Simulation summary

Crystal  Symmetry  Functional  Average volume per atom [A^3/atom]
MgPd2Ag3  P6/mmm  HSEsol  18